Calculated properties

Formula  Space group  Case  Functional  Remark  Result
orthorhombic Ti2LiN3  Immm  (001) facet  the study of adsorption in HSE06+D4 (starting from r²SCAN's structures)  at this coverage  HSE06-D4 Ead of Cl 0.71 eV
rhombohedral AlZn  R-3m  (0001) facet  the study of adsorption in HSE06+D4 (starting from r²SCAN's structures)  -  HSE06-D4 Ead of Cl -0.85 eV
orthorhombic TaTi4N5  Immm  (105) facet  the study of adsorption in HSE06+D4 (starting from r²SCAN's structures)  -  HSE06-D4 Ead of Cl -2.28 eV; ΔE_ads(OH) at the HSE06-D4 level -1.46 eV; HSE06+D4 adsorption energy difference ΔE_Cl* − ΔE_OH* -0.82 eV
orthorhombic ordered Na0.5Li1.5Mg3W5N10  Pmm2  (010) facet  the study of adsorption in HSE06+D4 (starting from r²SCAN's structures)  -  HSE06-D4 Ead of Cl -1.39 eV